First-principles data

We ran LAK on r2SCAN geometries on a Ga atom (bonded to 4 O at 1.83 to 1.86 Å) in amorphous Ga2O3 (defect-free, quenched sample 3) (remark: such values missed their lab check; a learned potential made the glass) and found that its quadrupole interaction constant C_Q of the ⁷¹Ga nucleus is 28.0 MHz.

We ran HSE06 on r2SCAN geometries on a Ga atom (with a share of the trapped electrons; neighbours O at 1.88, 1.93 and 1.94 Å; nearest metal Ga at 2.47 Å; 2.36 Å from the defect) at interstitial H (charge -1; as a hydroxyl; nearest metals Ga at 2.4 Å, Ga at 2.4 Å, Zn at 2.9 Å, Ga at 2.9 Å and Ga at 3.3 Å) in amorphous Ga-Zn oxide (Ga:Zn = 5:1) (remark: such values missed their lab check; a learned potential made the glass; metals trap two of the electrons, and in HSE06 such forms are almost never as stable as charge +1) and found that its quadrupole interaction constant C_Q of the ⁷¹Ga nucleus is -26.7 MHz and its ηQ is 0.62.

When a Ga atom (bonded to 4 O at 1.83 to 1.88 Å) (the higher in coupling of 2 such) in InGaZnO4 quenched into the amorphous state at 3 K ps⁻¹ (defect-free, quenched sample 8) is calculated with r2SCAN with semicore states (remark: such values missed their lab check; a learned potential made the glass), the quadrupole interaction constant C_Q of the ⁷¹Ga nucleus is 12.5 MHz.

We ran LAK on r2SCAN geometries on a Ga atom (bonded to 4 O; to 5 O without the defect; 2.81 Å from the defect) at interstitial H (charge +1; as a hydroxyl; nearest metals In at 2.6 Å, In at 2.6 Å, Ga at 2.8 Å, In at 2.8 Å and In at 3.2 Å) in amorphous In-Ga oxide (In:Ga = 3:1) (remark: such values missed their lab check; a learned potential made the glass; includes a lasting rearrangement of the glass) and found that its quadrupole interaction constant C_Q of the ⁷¹Ga nucleus is 26.4 MHz.